Simulation summary

revPBE+D3(BJ) run on ordered Ga0.5Al0.5N (R3m), substitutional phosphorus impurity at the nitrogen site (P(N)) (next to 1 Al and 3 Ga), 1 in 14 (remark: doubtful: it includes the strain energy of another functional's geometry) finished: substitution energy = 2.79 eV
PBE run on ordered Ge0.5Si0.5O2 (P-421m), substitutional gallium impurity at the germanium site (Ga(Ge)), 1 in 4 finished: substitution energy = 1.01 eV
PET-OMat-S (machine-learned potential) run on Sn3Ge2SiN8 (Pm), substitutional vanadium impurity at the tin site (site 3 of 3), 1 in 9 finished: substitution energy = -2.13 eV
LDA run on In3NAsSb (P3m1), Se substituting for As, 1 in 4 (remark: doubtful: it includes the strain energy of another functional's geometry) finished: substitution energy = -0.43 eV